First-principles data

Calculations on an In atom (neighbours O at 2.08, 2.13, 2.13, 2.15 and 2.35 Å; nearest metal In at 3.19 Å; 2.75 Å from the defect) at an O vacancy (charge +2; the missing O was bonded to 2 In and 2 Zn; nearest metals In at 2.0 Å, Zn at 2.4 Å, In at 2.7 Å, Zn at 2.8 Å and In at 3.4 Å) in amorphous phase of In-Ga-Zn-O with 4:1:1 cation stoichiometry with LAK on r2SCAN geometries (remark: such values missed their lab check, which had only other elements; a learned potential made the glass; includes a lasting rearrangement of the glass) yield a C_Q(¹¹⁵In) of -206 MHz and a η$_Q$ of 0.64.
Calculations on the reaction Hf(NMe2)4 → C8H23HfN4* + H* (by C-H scission; Hf(NMe2)4 = tetrakis(dimethylamido)hafnium) at a full inhibitor layer of butanal (bound by butanal → C4H7O* + ½ H2; 3.8 per nm²) on clean Ru(0001) (lateral cell area 1.57 nm², under 10 Pa of gas) with transition-state theory on rev-vdW-DF2//r2SCAN+rVV10 (remark: not checked against measurements; a product has no bond to the surface, and might desorb; assumes that the H is carried off; with estimated vibrations) yield a log10(net TOF / s⁻¹) at 150 °C, without competing reactions of -13.8, a log10(net TOF / s⁻¹) at 250 °C, without competing reactions of -12.5 and a log10(net TOF / s⁻¹) at 350 °C, without competing reactions of -11.5.